formula; functional; remark; result
substitutional Mo on the Ta site 0.9 Å below the N-terminated ε-TaN(10-11) surface; rev-vdW-DF2; this method missed its lab check on pure metals; "substitution energy of Mo for Ta relative to bulk Mo and bulk Ta 1.20 eV; segregation energy ΔE_seg referenced to a like site 3.3 Å beneath the surface (negative values favour this site) -0.03 eV"
Ta in place of one Si atom in the top plane of the Mo/Si-terminated tetragonal MoSi2(110) surface; rev-vdW-DF2; this method missed its lab check on pure metals; "substitution energy of Ta for Si relative to bulk Ta and bulk Si 0.47 eV; segregation energy ΔE_seg referenced to a like site 4.5 Å beneath the surface (negative values favour this site) -1.66 eV"